Compound & Space group & Method & Remark & Result \\
\hline
Sr2TaO4 & I4/mmm & r2SCAN+rVV10 & - & E_f -3.1 eV atom⁻¹ \\
MgV3O9 & C2/c & HSE06 & - & calculated smallest direct gap 1.17 eV \\
AgMg15Si16O48 & Cmm2 & r²SCAN & - & bulk modulus B0 221 GPa \\
Ca2CuGe2 & C2/m & r²SCAN & - & calculated E_gap 0.0 eV \\
GeSb2Se4 & R-3m & vdW-DF-cx & - & calculated E_gap 0.0 eV \\
Lu17Al6CrO36 (0 1 -1) surface & P1 & r²SCAN & may be polar & γ_surf 1.9 J/m^2 \\
Hf2GeSb3 & P-4m2 & r2SCAN, quasi-harmonic to first order & - & direction-averaged linear expansion coefficient αL(300 K) computed with the r2SCAN functional 11.3 ppm/K; linear thermal expansivity α averaged from 300 K to 1000 K using the r2SCAN meta-GGA 11.6 ppm/K; mode-averaged Grüneisen parameter at room temperature calculated with the r²SCAN functional 1.83; constant-volume thermal pressure coefficient at room temperature from the r2SCAN functional 3.31 MPa/K \\
TiW7 (1 1 3) surface & P4/mmm & r²SCAN & - & γ_surf 3.7 J/m^2 \\
MgGeAs2 & I-42d & a fit to the RPA's screening (on r2SCAN's bands) & - & inverse screening length 1.14 Å⁻¹ \\
InAl3As4 (2 1 0) surface & P-43m & r²SCAN & - & γ_surf 1.0 J/m^2 \\
CsPO2NH & R-3 & r²SCAN & - & theoretical density 3.63 g/cm³; decomposition energy (negative if stable) -30 meV/atom; E_coh per atom 4.49 eV atom⁻¹ \\
CrCd8Ge7P16 & I-4 & r2SCANh & - & magnetization M 0.1 μB/atom \\